DD-PBE0 on HSE06 geometries gives a fluorine atom occupying an oxygen lattice site in ordered Hf0.5Zr0.5O2 in #7 (polar orthorhombic phase, Hf and Zr in alternate (001) planes, charge 0, spin 1/2, on the O site with 1 Hf and 2 Zr at a mean 2.11 Å, about C1 symmetry, nucleus: Zr with 6 O at 2.11 to 2.39 Å and 1 F at 2.20 Å, with the most spin) (remark: hardly checked against measurements for such a metal; much of the isotropic part may be the PAW potential's error; the isotropic part is numerically unsure by about 3 MHz; the orbital term is left out, and may be large; the isotropic part lacks core polarization) a ⁹¹Zr Fermi contact term A_iso of 90.6 MHz. DD-PBE0 on HSE06 geometries predicts that an interstitial hydrogen atom adjacent to a nitrogen atom occupying an oxygen lattice site in m-ZrO2 (charge -1, spin 1/2, on the O site with 3 Zr at a mean 2.09 Å, about C1 symmetry, nucleus: Zr with 7 O at 2.05 to 2.30 Å, 5.77 Å from the atom with the most spin) (remark: hardly checked against measurements for such a metal; this charge is never the stable one; much of the isotropic part may be the PAW potential's error; the isotropic part is numerically unsure by about 3 MHz; the orbital term is left out, and may be large; the isotropic part lacks core polarization) has a ⁹¹Zr Fermi contact term A_iso of -6.48 MHz.